Calculated properties

1. CH₂CH* dissociation into CH₂* and CH* on Ru(101̄5): harmonic transition-state theory on RPBE//rev-vdW-DF2 log10(kf/s⁻¹) at 200 °C 3.2, log10(kf/s⁻¹) at 300 °C 5.0, log10(kf/s⁻¹) at 400 °C 6.2, lg(k_rev/s⁻¹) at 300 °C, site-normalised, unit coverages 0.5